Computed values

| Crystal | Space group | measured | Functional | Formation energy [eV per atom] |
|---|---|---|---|---|
| Ca7NbSi2N9 | P-1, no. 2 | - | DFT-r2SCAN | -1.33 |
| Th2Ni5B4 | C2/m, no. 12 | - | DFT-r2SCAN | -0.53 |
| Mg2PdAl3 | R-3m | - | DFT-r2SCAN | -0.37 |
| Pb3TiO6 | C2/m, no. 12 | - | r²SCAN+rVV10 | -1.82 |
| KYMnWO6 | P21 | - | DFT-r2SCAN | -2.69 |
| marcasite-type manganese diantimonide | Pnnm, no. 58 | - | DFT-r2SCAN | -0.11 |
| CuMgInTe3 | I-42d | - | r²SCAN+rVV10 | -0.55 |
| Gd2WO6 | C2/c | formation enthalpy -2824 kJ/mol | DFT-r2SCAN | -3.25 |